rev-vdW-DF2 predicts that hexagonal PbZnSSe (P6̄m2) has an atomic volume of 29.4 Å³ per atom.
PET-OMat-S (machine-learned potential) gives tetragonal BiCuSeO (P4/nmm) (-1% biaxial strain in the (110) plane) an atomic volume of 17.5 Å³ per atom.
LDA predicts that rhombohedral ordered Sc₀.₅Ga₀.₅N (R3̄m) has an atomic volume of 10.0 Å³ per atom.
PET-MAD-S 1.6 (machine-learned potential) predicts that orthorhombic NbTa₅IrPt (Pmm2) (-1% biaxial strain in the (100) plane) has an atomic volume of 16.7 Å³ per atom.